With first-order quasi-harmonic phonons in HSE06 (with r²SCAN's k-mesh correction), we obtain for rhombohedral magnesium zirconate in #148 a vibrationally corrected HSE06 volume V at T = 300 K of 11.71 Å³/atom and a degree of cancellation of the positive part of the thermal expansion by negative-γ phonon modes at 300 K with the HSE06 hybrid functional of 1 %.

Calculations on ZrAl4C4 in P-3m1 with r²SCAN, quasi-harmonic to first order yield an average linear CTE at 300 K (r2SCAN) of 6.1 ppm/K, a mean αL (r²SCAN, 300–1000 K) of 7.77 ppm/K, an average Grüneisen parameter at 300 K (r2SCAN) of 1.38 and a (∂P/∂T)_V at 300 K (r2SCAN) of 3.32 MPa/K.

With Meep, on r²SCAN, we obtain for tetragonal Sc₂Mg₂Ti in #139 a dense L/S contrast of the mask of 93.6 % and a mask-induced best-focus difference between two pitches of 18.0 nm.

With r²SCAN+rVV10, we obtain for the (011) surface of InGe2Te3 in Immm an E_surf of 0.4 J/m^2.

With r²SCAN+rVV10, we obtain for orthorhombic CuHg₂AlTe₄ in #31 a lattice thermal conductivity κa at 300 K from r2SCAN BTE calculations of 1.38 W m-1 K-1, a b-axis lattice thermal conductivity at 300 K from the Boltzmann transport equation with r2SCAN of 0.83 W m-1 K-1, a lattice thermal conductivity κL in the c direction at 300 K from the phonon BTE with the r2SCAN functional of 1.02 W m-1 K-1, a Λ50 at 300 K (phonon BTE, r2SCAN) of 59.4 nm, a r2SCAN-BTE orientationally averaged lattice thermal conductivity at 300 K in the isotopically pure limit of 1.08 W m-1 K-1 and a four-phonon contribution to the total scattering rate of heat-carrying phonons at 300 K (BTE, r2SCAN) of 26.0 %.

With r2SCAN meta-GGA, we obtain for orthorhombic Mn₂Rh in #63 a shear modulus G of 80 GPa and a Young's modulus of 200 GPa.

Calculations on tetragonal Zr₂As₃Se in #99 with r2SCAN meta-GGA yield an incompressibility of 116 GPa.

With r²SCAN+U, we obtain for triclinic Ca₆MnSc(BO₃)₆ in #2 a ΔEf of -3.1 eV/atom.